crystal, symmetry, theory, hydrostatic piezoelectric strain constant [pC/N], minimum principal converse piezoelectric coefficient d with the field along the polar axis [pC/N], highest piezoelectric charge constant in shear [pC/N], maximum thickness-shear mode (TSM) coupling k² [%]
DyGaO3 (dysprosium orthogallate), "P6_3cm, #185", DFT-r2SCAN, 0.0, -0.3, 0.8, 0.1